Computed values

At the DFT (PBEsol) level, Tl2Ru2O7 in Fd-3m (remark: the magnetic order is undecided) shows a magnetic moment of 0.00 μB/atom.

According to r²SCAN+rVV10, montroydite (HgO) in Pnma has a magnetic moment of 0.00 μB/atom.

According to HSE06 hybrid DFT, Ba$_{4}$WO$_{7}$ in P2$_{1}$ has a magnetic moment of 0.00 μB/atom.

At the r2SCAN meta-GGA level, CsRbSi$_{4}$O$_{9}$ in P6$_{3}$ shows a magnetic moment of 0.00 μB/atom.

According to HSE06 hybrid DFT, langasite-type La$_{3}$Ga$_{5}$SnO$_{14}$ has a magnetic moment of 0.00 μB/atom.

At the r²SCAN+rVV10 level, Cu3PS4 in Pmn21 shows a magnetic moment of 0.00 μB/atom.

At the r2SCAN meta-GGA level, HfHg$_{2}$B in P$\bar{3}$m1 shows a magnetic moment of 0.00 μB/atom.

According to r2SCAN meta-GGA, MgNiIr in Imma (remark: the magnetic order is undecided) has a magnetic moment of 0.02 μB/atom.

According to r²SCAN+rVV10, AlRh2S4 in C2/m has a magnetic moment of 0.00 μB/atom.

At the SCAN level, Be$_{4}$CdPo$_{5}$ in I$\bar{4}$ shows a magnetic moment of 0.00 μB/atom.

At the r2SCAN meta-GGA level, CuHg in P4/nmm shows a magnetic moment of 0.00 μB/atom.

At the r2SCAN meta-GGA level, ScPd$_{6}$Sn in P4/mmm shows a magnetic moment of 0.00 μB/atom.

At the r2SCAN meta-GGA level, Ti$_{4}$C$_{3}$Cl in P6$_{3}$/mmc shows a magnetic moment of 0.00 μB/atom.

At the r2SCAN meta-GGA level, ScWOs in Imma shows a magnetic moment of 0.00 μB/atom.

According to r2SCAN meta-GGA, Ra$_{4}$Nb$_{6}$O$_{13}$ in I4/mmm has a magnetic moment of 0.00 μB/atom.

According to r2SCAN meta-GGA, Ba$_{4}$Ti$_{6}$CO$_{13}$ in I4/mmm has a magnetic moment of 0.00 μB/atom.

According to r²SCAN+U, V$_{2}$O$_{5}$ in Fdd2 has a magnetic moment of 0.00 μB/atom.

At the r2SCAN meta-GGA level, Cs$_{4}$BaCl$_{6}$ in R$\bar{3}$c shows a magnetic moment of 0.00 μB/atom.

According to r2SCAN meta-GGA, CdPoO$_{3}$ in R$\bar{3}$ has a magnetic moment of 0.00 μB/atom.

At the r2SCAN meta-GGA level, AuIn15Sn16O56 in R-3m shows a magnetic moment of 0.00 μB/atom.

At the r²SCAN+rVV10 level, Ba2O in P4/nmm shows a magnetic moment of 0.00 μB/atom.

At the HSEsol level, Ag7BeCdIn23As16Se16 in P1 shows a magnetic moment of 0.00 μB/atom.

At the r²SCAN+rVV10 level, In$_{2}$SeS in R3m shows a magnetic moment of 0.00 μB/atom.

At the HSE06 hybrid DFT level, Hg2Ta2O7 in C2/c shows a magnetic moment of 0.00 μB/atom.

At the r²SCAN+rVV10 level, Ba$_{3}$Cu$_{2}$Ge$_{2}$O$_{3}$ in I4/mmm shows a magnetic moment of 0.00 μB/atom.

According to r2SCAN meta-GGA, Nb4C5 in P4/mmm has a magnetic moment of 0.00 μB/atom.

According to r²SCAN+rVV10, Ba5Ag6C32 in C2/m has a magnetic moment of 0.00 μB/atom.

At the r2SCAN meta-GGA level, CaYNiGa$_{3}$ in P$\bar{4}$m2 shows a magnetic moment of 0.00 μB/atom.

According to r2SCAN meta-GGA, SrNdAlGeO$_{6}$ in P4$_{2}$/m (remark: 4f moments left out) has a magnetic moment of 0.00 μB/atom.

At the r2SCAN meta-GGA level, Hf$_{31}$WO$_{64}$ in P$\bar{4}$2m (remark: the magnetic order is undecided) shows a magnetic moment of 0.02 μB/atom.

At the r²SCAN+rVV10 level, Ba$_{3}$SrTe$_{2}$Se$_{2}$ in Pm shows a magnetic moment of 0.00 μB/atom.

At the r2SCAN meta-GGA level, rock-salt MnN in Fm-3m shows a magnetic moment of 0.00 μB/atom.